Computed values

With DFT-r2SCAN, we obtain for trigonal Al2CuCo3 in #156 (pressure: 4.5 GPa) a magnetic moment of 0.79 Bohr magnetons per atom. Calculations on CrFePt6 in P4/mmm with DFT (LDA) yield a magnetic moment of 0.82 Bohr magnetons per atom. With v2-sregTM, we obtain for monoclinic Al3Co2Fe7 in #12 a magnetic moment of 1.36 Bohr magnetons per atom. Calculations on tetragonal Cu2Au9Mn in #123 (pressure: 5 GPa) with DFT-r2SCAN yield a magnetic moment of 0.38 Bohr magnetons per atom. Calculations on MoSnTe4 in Cmc21 (on the lattice of ZrSnTe4) with rev-vdW-DF2 yield a magnetic moment of 0.12 Bohr magnetons per atom. Calculations on tetragonal Pt6CrMo in #123 (under biaxial strain of +3% in the (100) plane) with BEEF-vdW yield a magnetic moment of 0.54 Bohr magnetons per atom. With HSE12, we obtain for VW3Se5Te3 in P3m1 a magnetic moment of 0.14 Bohr magnetons per atom. Calculations on tetragonal triiron boride in #121 (under biaxial strain of -1.2% in the (100) plane) with HISS yield a magnetic moment of 1.97 Bohr magnetons per atom.